Calculated properties

formula	symmetry	system	theory	remark	result
monoclinic HfO2	P21/c	C on O's site next to Si on Hf's site, charge -2, on the O site with 4 Hf at 2.14 to 2.25 Å	r²SCAN	such values missed their lab check	O 1s EB(defective) − EB(pristine) in the initial-state picture for an atom 3.2 Å from the defect centre -1.08 eV; O 1s EB(defective) − EB(pristine) in the initial-state picture for an atom 3.5 Å from the defect centre -0.44 eV; O 1s EB(defective) − EB(pristine) in the initial-state picture for an atom 3.6 Å from the defect centre -0.48 eV; O 1s EB(defective) − EB(pristine) in the initial-state picture for an atom 3.8 Å from the defect centre -0.44 eV
amorphous Ga2O3	-	O atom (bonded to 3 Ga; 2.98 Å from the defect) at an O vacancy (charge 0; the missing O was bonded to 3 Ga; nearest metals Ga at 1.3 Å, Ga at 1.7 Å, Ga at 2.4 Å, Ga at 3.3 Å and Ga at 3.7 Å)	r²SCAN	not checked against measurements; a learned potential made the glass; with the core hole its sign may differ	O 1s binding energy shift in the initial-state approximation, relative to the O mean in the pristine film -0.22 eV; initial-state O 1s core-level binding energy shift relative to the same atom in the defect-free structure -0.20 eV
the reaction TiBr4* + AlH2* → AlH2Br* + TiBr3* on Al-terminated γ-TiAl(110)	-	-	optB88-vdW//rev-vdW-DF2	the same calculation in rev-vdW-DF2 missed its lab check	activation energy Ea (reference: reactants adsorbed separately) 0.28 eV
gas-phase dipolar dissociation e⁻ + Si(SiH3) → Si⁺ + SiH3⁻ + e⁻	-	-	CCSD(T)//ωB97X-D3(BJ)	not checked against measurements	thermodynamic threshold energy at 0 K 9.21 eV
O vacancy near the interface of amorphous HfO2 on single-layer WSe2	-	2.0 Å into the amorphous HfO2 from interface 1, total charge 0, reaction: the O vacancy + H2 → 2 H on its cations	HSE06+D3(BJ)	one path at one site in one model; the start was held apart, and is no minimum; the H2 is bound to the site; not checked against measurements	ΔE = E_final − E_initial -1.81 eV
B- and P-doped silica glass with B:P:Si = 3:2:14 (simulated as Si28B6P4O75)	-	reaction P-O + H2O → P-OH + H-O of one molecule with one P-O bond, for cleavage of one typical 1.57 Å bond between the P under attack (bound to 4 O) and the departing O (bound to 1 P and 1 Si, bond angle 127°)	PBE0-D3(BJ) on r2SCAN+rVV10 geometries	barely checked against measurements; the glass is a bond-switching model; other bonds change too; probably about 0.2 eV too low, to judge by coupled cluster on molecules; the highest of 3 saddles; the H passes by way of another atom; includes the molecule's move from another atom, where it may react more easily; a higher saddle may lie on the way	Ea (from the molecule's lowest state next to the bond) 1.73 eV
bare amorphous InGaZnO4 substrate	-	surface O atom (bonded to Zn and Ga, and to Si of the adsorbate; 0.5 Å below the adsorbate-free surface's top heavy atom) beside intact adsorbed SiH(NMe2)3, coverage 0.86 × 10¹⁴ cm⁻²	HSE06 ΔSCF on r2SCAN+rVV10 geometries	its lab check passed, but had no case like this; one small patch, and a learned potential made the glass; at best metastable, as a reacted form is lower; a bond of the surface opens	O 1s core ionization energy (relative to the vacuum level of the surface with no adsorbate, calibrated using one experimental peak) 535.86 eV; O 1s binding energy shift relative to the substrate peak -0.18 eV
CH2OH surface species on a NiSi2(111) slab with silicon termination	-	-	rev-vdW-DF2	-	shortest C–Si bond length between adsorbate and surface 1.93 angstrom; r_max(C–H), adsorbate-internal bonds 1.11 angstrom; carbon–oxygen bond length in the adsorbate 1.42 angstrom; oxygen–hydrogen bond length in the adsorbate 0.98 angstrom
amorphous organosilicate dielectric (SiCOH) averaging 0.67 methyl groups per silicon atom (simulated as Si27C18O45H54)	-	one CH4 molecule, static geometry at the minimum-energy site of one simulation cell, centre 2.85 Å from the closest atom of the guest-free glass, closest contact H···H = 2.64 Å	r2SCAN+rVV10	the glass is a bond-switching model	rigid-host harmonic ω_max of the guest 3130 cm^-1; rigid-host harmonic frequency ω of guest mode 2 (in descending order of frequency) 3120 cm^-1; 3rd highest harmonic frequency of the guest (host atoms fixed) 3120 cm^-1; 4th highest harmonic vibrational wavenumber of the guest in the rigid glass 3000 cm^-1; 5th highest harmonic vibrational wavenumber of the guest in the rigid glass 1540 cm^-1; 6th highest harmonic vibrational wavenumber of the guest in the rigid glass 1540 cm^-1
gas-phase reaction W(CO)5(NCMe) → W(CO)4(NCMe) + CO	-	NCMe: acetonitrile	ωB97M(2)//PBE0-D3(BJ)	this method missed its lab check	bond dissociation enthalpy at 298 K 181.0 kJ/mol
dimerized Si0.5Ge0.5(100) with OH at the Si end and H at the Ge end of each dimer, on alternating sides of the row	-	etch step (*Ge)(*GeH)(*Si)Si(OH) + H2O(g) + H2O(g) → (*Ge)(*GeH)Si(OH)2 + *SiH + H2O(g) (H2O breaking the Si-Si back bond, with a second H2O as the proton's relay), scission of the 2.36 Å bond at the Si center initially coordinated by one O (1.66 Å), one Si (2.36 Å) and two Ge (2.40, 2.47 Å), 1.22 nm² cell	r2SCAN+rVV10	not checked against measurements; one random arrangement of the alloy	energy of co-adsorption of both molecules prior to reaction (exothermic negative) -1.37 eV; E(separated products) − E(separated reactants) -0.59 eV; ΔE on going from isolated reactants to isolated products at the preferred site among those tested -0.70 eV; energy change on forming the adsorbed products from the separated reactants -1.13 eV; desorption energy E_des of the volatile product 0.54 eV
a 3-atom W cluster on Si(111), with one CH3 on each top Si atom	-	unreacted with the surface	GGA-PBEsol	the same calculation in r2SCAN+rVV10 missed its lab check; may include a change of the surface itself; rests on an intact structure that is metastable against reacting with the surface; the flat form isn't level	energy of the heaped or upright form less the flat-lying form -0.15 eV
CdI2-type VI2	-	-	optB88-vdW//rev-vdW-DF2	not checked against measurements; open d shells are described poorly without a U	formation free energy at 200 °C including harmonic vibrational contributions, with solid V and I2 gas at 1 bar as reference states -0.545 eV atom⁻¹; formation free energy at 300 °C including harmonic vibrational contributions, with solid V and I2 gas at 1 bar as reference states -0.490 eV atom⁻¹; formation free energy at 400 °C including harmonic vibrational contributions, with solid V and I2 gas at 1 bar as reference states -0.436 eV atom⁻¹
bare Mo(110) surface	-	Hf atom (bonded to 10 C and 2 Cl, and to 2 Mo of the surface) of intact adsorbed HfCp2Cl2, coverage 0.89 × 10¹⁴ cm⁻²	RPBE ΔSCF on r2SCAN+rVV10 geometries	its lab check passed, but had no case like this; its calibration, in a metal, may not carry over; at best metastable, as a reacted form is lower; less sure for a transition metal in a compound	Hf 4f7/2 core-electron binding energy (CEBE) from EF on a scale anchored to one measured line 16.18 eV
anatase-phase TiO2 in which 1 Pb and 2 Ta replace Ti atoms in a cell of 8 formula units	-	relaxed to zero stress, lowest-energy configuration sampled, SG P2, axes as in ideal anatase, a ≤ b	LDA	not checked against measurements; one mode may be slightly unstable	unit-cell edge length a 3.751 angstrom; lattice parameter b 3.751 angstrom; length of lattice vector c 10.799 angstrom; V per formula unit 37.93 Å3; maximum deviation from 90° of the angles between lattice vectors 2.0 °
gaseous ZnEt2	-	name: diethylzinc (DEZ)	B2GP-PLYP-D3(BJ)//ωB97X-D3(BJ)	not checked against measurements	IP_ad 8.09 eV